First-principles data

Within GGA-PBE, InAl5P4As2 (Cm) is found to have an average volume per atom of 22.6 A^3/atom.